* MoI2 on N-precovered Mo(110) (10.7 N/nm²), 1.12 nm² surface supercell: rev-vdW-DF2 (remark: the surface itself rearranges; the layer has a lower arrangement that the search missed) shortest bond from adsorbate Mo to surface Mo 2.64 Å, shortest adsorbate-to-substrate I–Mo bond distance 2.85 Å, longest molybdenum-iodine bond length in the adsorbate 3.08 Å